First-principles data

MgCu2SnTe4 [#111] by PBEsol (remark: doubtful: the average over energy may be far from the value at the Fermi level itself, and can even change the other way) → density of states N(E) averaged over approximately E_F ± 0.4 eV 0.225 states/eV per atom
(110) In2SnS surface [#122], d_slab = 4.4 Å by r²SCAN → E_vac − E_VBM 4.94 eV
In2Al3P5 [#8], neutral antisite indium on the phosphorus sublattice (site 5 of 5), 30-site supercell, all Δμ = 0 relative to the elemental phases by r²SCAN → formation energy E_f 4.21 eV
Mo5RuPtAl [#25], silver substitutional on platinum, 1-in-4 replacement by SCAN+rVV10 → density of states N(E) averaged over approximately E_F ± 0.4 eV 0.567 states/eV per atom